At the r2SCAN level, AgK₂As in Cmcm shows a lattice parameter a of 9.994 angstrom, a b lattice parameter of 7.912 angstrom and a unit-cell edge length c of 6.015 angstrom. According to r2SCAN, Bi₃Sr₂ in C2/m has a lattice parameter a of 9.211 angstrom, a b lattice parameter of 9.675 angstrom and a unit-cell edge length c of 4.599 angstrom. At the r2SCAN level, Ag substituting for Mg in Mg4P6N12S in I-43m (12.5% Ag) shows a lattice parameter a of 8.305 angstrom, a ⟨d⟩ from the doped site to its 3 NNs of 2.271 angstrom and a lattice volume change on a per-atom basis of 0.722 %. According to r2SCAN, a Ti-for-Cr substitution (TiCr) in CrLiK₂F₆ in Fm-3m (site fraction 1/4) has a lattice parameter a of 7.951 angstrom, a ⟨d⟩ from the doped site to its 6 NNs of 1.971 angstrom and a lattice volume change on a per-atom basis of 0.942 %. At the r2SCAN level, Te substituting for Br (3-fold site) in Ba4SbBr5 in C2/m (1 in 15) shows a lattice parameter a of 19.73 angstrom, a b lattice parameter of 4.927 angstrom, a unit-cell edge length c of 8.694 angstrom, a ⟨d⟩ from the doped site to its 3 NNs of 3.350 angstrom and a lattice volume change on a per-atom basis of -0.626 %. According to r2SCAN+D3(BJ), BiSc₂SbTe₆ in Pm has a lattice parameter a of 7.313 angstrom, a b lattice parameter of 4.223 angstrom, a unit-cell edge length c of 10.52 angstrom, a ρ of 6.232 g/cm3, an average distance from each atom to its closest neighbor of 2.929 angstrom and an interaxial angle β in the conventional cell of 103.4 °. At the r2SCAN level, a N-for-O substitution (NO) (site 2 of 2) in Ti₄CaO₈ in R-3m (doped with 12.5% nitrogen) shows a lattice parameter a of 5.920 angstrom, a unit-cell edge length c of 16.81 angstrom, a ⟨d⟩ from the doped site to its 3 NNs of 1.947 angstrom and a lattice volume change on a per-atom basis of 0.738 %. At the PBEsol level, BiLi₂CsBr₆ in R-3 shows a lattice parameter a of 6.917 angstrom and a unit-cell edge length c of 25.91 angstrom.